Computed values

| formula | case | theory | remark | vertical defect level above Ev, charge state +1 to +2 [eV] | Ec − E_vert(+1→+2) [eV] | vertical defect level above Ev, charge state 0 to +1 [eV] | Ec − E_vert(0→+1) [eV] |
|---|---|---|---|---|---|---|---|
| amorphous La2O3 | La-site Mn, site-averaged | DFT-HSE06 | this method missed its lab check; a learned potential made the glass; only 3 of 6 sites gave a value | -0.07 | 4.92 | 0.25 | 4.46 |